{"compound": "interstitial O near the interface of Si2N2O on Si(001)", "system": "0.3 Å into the Si from interface 2, bonded to 2 Si at charge 0, bonded to 2 Si at charge -2", "method": "HISS", "remark": "one site in one model; one charge is only metastable; the defect moves or rebonds away from this site; the same calculation in HSE06 missed its lab check", "E(0/-2) − EV, with EV of Si [eV]": 1.83}
{"compound": "interstitial O near the interface of HfSiO4 on Si(001)", "system": "0.5 Å into the Si from interface 2, the lower (001) face of Si against HfSiO4, bonded to 3 Si at charge +2, bonded to 2 Si at charge -2", "method": "r²SCAN", "remark": "one site in one model; one charge is only metastable; its rebonding leaves an atom further out short of a bond; the same calculation in HSE06 missed its lab check", "E(0/-1) − EV, with EV of Si [eV]": 3.35, "E(0/-2) − EV, with EV of Si [eV]": 2.06}
{"compound": "N vacancy with added H and F near the interface of Si3N4 on Si(001)", "system": "0.1 Å into the Si from interface 1", "method": "TASK", "remark": "one site in one model; the same calculation in HSE06 missed its lab check", "E(+1/0) − EV, with EV of Si [eV]": 0.37}
{"compound": "normal near-interfacial Si-Si bond (N added) in SiO₂-on-Si(001) model 3", "system": "1.6 Å into the Si from interface 1", "method": "HISS", "remark": "one site in one model; one charge is only metastable; the defect moves or rebonds away from this site; its rebonding leaves an atom further out short of a bond; the same calculation in HSE06 missed its lab check", "E(+1/0) − EV, with EV of Si [eV]": 1.58}
{"compound": "a Si vacancy near the interface of Al2O3 on Si(001)", "system": "4.6 Å into the Si from interface 1, the upper (001) face of Si against Al2O3, at a site bonded to 4 Si", "method": "TASK", "remark": "one site in one model; a metastable level in HSE06; a nearby site is lower; a lower state of another sort isn't counted; includes a wider rearrangement of the stack; not converged with the cell's size; the same calculation in HSE06 missed its lab check", "E(0/-1) − EV, with EV of Si [eV]": 0.81}
{"compound": "Hf-for-Si substitution near the HfO₂/Si(001) interface", "system": "0.4 Å into the amorphous HfO2 from interface 2, the lower (001) face of Si against HfO2, at a site bonded to 2 O + 2 Si", "method": "TASK", "remark": "one site in one model; one charge is only metastable; includes a wider rearrangement of the stack; not converged with the cell's size; the same calculation in HSE06 missed its lab check", "E(+2/+1) − EV, with EV of Si [eV]": -0.23}
{"compound": "a Si vacancy near the interface of Si4O5N2 on Si(001)", "system": "0.6 Å into the Si from interface 2, at a site bonded to 2 O + 2 Si", "method": "r²SCAN", "remark": "one site in one model; one charge is only metastable; includes a wider rearrangement of the stack; its rebonding leaves an atom further out short of a bond; the same calculation in HSE06 missed its lab check", "E(+2/0) − EV, with EV of Si [eV]": -0.53}
{"compound": "interstitial O near the interfaces of the Hf₀.₅Zr₀.₅O₂/SiO₂ stack on Si(001)", "system": "0.6 Å into the Si from interface 1, the upper (001) face of Si against SiO2, bonded to 2 Si at charge 0, bonded to 2 Si at charge -2", "method": "TASK", "remark": "one site in one model; a metastable level in HSE06; its rebonding leaves an atom further out short of a bond; not converged with the cell's size; its depth differs with its charge; the same calculation in HSE06 missed its lab check", "E(-1/-2) − EV, with EV of Si [eV]": 0.80}
{"compound": "near-interface V_O in an Al₂O₃/SiO₂/Si(001) heterostructure", "system": "0.9 Å into the amorphous SiO2 from interface 4, the lower (001) face of Si against SiO2, at a site bonded to 2 Si", "method": "r²SCAN", "remark": "one site in one model; a metastable level in HSE06; includes a wider rearrangement of the stack; not converged with the cell's size; the same calculation in HSE06 missed its lab check", "E(+2/+1) − EV, with EV of Si [eV]": 0.05}